Calculated properties

compound	space group	case	theory	lowest optical phonon frequency at Γ (imaginary shown as negative) [1/cm]
R8 Si	-	+1% uniaxial strain along [0001]	PBEsol	119.2
Si2GeN4	P21/m	+2% uniaxial strain along [010]	PBEsol	131.7
TiZr2HfO8	C222	+0.8% uniaxial strain along [001]	PET-OMat-S (machine-learned potential)	100.6
2H-Si0.5Ge0.5	-	+2.4% biaxial strain in the (0001) plane	Tersoff (force field)	120.0